When a surface O atom (bonded to 2 Zr, and to Hf of the adsorbate; 0.3 Å below the adsorbate-free surface's top heavy atom) beside the adsorbed product of the step O-H* + O-Hf(C5H5)(NMe2)2* → (O)2Hf(C5H5)(NMe2)* + HNMe2 (earlier: HfCp(NMe2)3 binds at O-H and loses NMe2 as HNMe2) on hydroxylated monoclinic ZrO2(-111) surface (4.5 bridging OH/nm²) (adsorbed at an areal density of 0.75/nm²) is calculated with r²SCAN+rVV10 (remark: the product may have lower forms), the shortest bond length O-Zr is 2.11 Å, the longest bond length O-Zr is 2.30 Å and the bond length O-Hf (to the adsorbate) is 1.96 Å.